amorphous SiO2 with 4.1 OH per nm², band of the O-H stretch of hydrogen-bonded OH bonded to Si (the lower in wavenumber of 2 such; one mode per cell) at the reacting site before the step O-H* + SiMe3(NEt2) → O-SiMe2(NEt2)* + CH4, 1.5 nm² cell / r²SCAN+rVV10 (remark: such values missed their lab check in r2SCAN+rVV10; one small patch, and a learned potential made the glass; rough for a hydrogen-bonded group) / anharmonic frequency (Morse estimate) 3197 cm-1
amorphous InGaZnO4 with 6.9 OH per nm², band of the O-H stretch of hydrogen-bonded OH bonded to two Zn (one mode per cell) at the reacting site before the step O-H* + O-WF5* → (O)2WF4* + HF (earlier: WF6 binds at O-H and loses F as HF), 1.2 nm² cell / r²SCAN+rVV10 (remark: such values missed their lab check in r2SCAN+rVV10; one small patch, and a learned potential made the glass; rough for a hydrogen-bonded group) / anharmonic frequency (Morse estimate) 3499 cm-1
β-phase Si3N4 (0001) surface with areal densities of 6.0 NH2/nm² and 6.0 NH/nm², band of the antisymmetric N-H stretch of weakly hydrogen-bonded NH2 bonded to Si (one mode per cell) at the reacting site after the step N-H* + N-HfCl3* → (N)2HfCl2* + HCl (earlier: HfCl4 binds at N-H and loses Cl as HCl), in-plane cell area of 1.5 nm² / r²SCAN+rVV10 (remark: such values missed their lab check in r2SCAN+rVV10; the product may have lower forms; rough for a hydrogen-bonded group) / anharmonic frequency (Morse estimate) 3481 cm-1
(110) face of zinc-blende ZnS covered with one H2S per outermost zinc atom, with one in three molecules dissociated into SH and H, band of the S-H stretch of weakly hydrogen-bonded SH bonded to three Zn (one mode per cell) at the reacting site after the step S-H* + HfCl4 → S-HfCl3* + HCl, in-plane cell area of 1.2 nm² / r²SCAN+rVV10 (remark: the product may have lower forms; rough for a hydrogen-bonded group) / anharmonic frequency (Morse estimate) 2191 cm-1